{"formula": "beta-Nb2N", "sg": "P-31m", "xc": "GGA-PBEsol", "near-Fermi-level density of states (DOS, window half-width ≈ 0.2 eV) [states/eV per atom]": 0.390}
{"formula": "AsCaMn2P", "sg": "P3m1", "xc": "GGA-PBEsol", "near-Fermi-level density of states (DOS, window half-width ≈ 0.2 eV) [states/eV per atom]": 0.566, "max. atomic spin moment m_s [Bohr magnetons]": 3.025}